{"formula": "Fr2PbCl6", "sg": "#225", "xc": "r2SCAN+rVV10 shifted to the HSE06 gap", "direct optical absorption coefficient α at λ = 589 nm [per μm]": 0.00, "ideal solar cell efficiency for a 0.5 μm thick absorber with direct absorption only [%]": 7.3}
{"formula": "Ca10AlTi8NbSi10O50", "sg": "P-1", "xc": "r2SCAN", "conduction-band effective mass [m0]": 2.10}